DFT results

When γ-InSe in R3m (+1.2% biaxial strain in the (0001) plane) is calculated with PET-OMat-S+D3(BJ) (machine-learned potential), the energy relative to the unstrained structure is 1.996 meV atom⁻¹ and the ⟨σ_∥⟩ (tension positive) is 0.896 GPa.